DFT results

Q: What does r2SCAN with HSE06 band edges give for a vacancy on the Se sublattice in palladium(II) selenide (PdSe) (space group P42/mbc) (8g position, fractional coordinates 0.4, 0.9, 0.25, growth environment where the defect forms most readily) (remark: further charges may be stable)?
A: The formation energy in the +2 charge state with the Fermi level at the valence band maximum is 2.08 eV and the formation energy in the 0 charge state with the Fermi level at the valence band maximum is 2.08 eV.

Task: estimate the HSE06 hybrid DFT result for vanadium at the Cu position in copper aluminum ditelluride (CuAlTe2) (space group I-42d).
Answer: trap level E_t − E_v (+1/0) 1.20 eV and trap depth E_c − E_t (+1/0) 1.06 eV